First-principles data

Q: What does HSEsol give for MnRh (Pm-3m) (+2.4% biaxial strain in the (110) plane, other dimensions held)?
A: The magnetic moment is 2.5 μB per atom.

Task: estimate the PET-OMat-S (machine-learned potential) result for zincblende OZn (+1.12% [001]/[110] shear strain).
Answer: energy relative to the unstrained cell 0.329 meV/atom and shear stress 0.738 GPa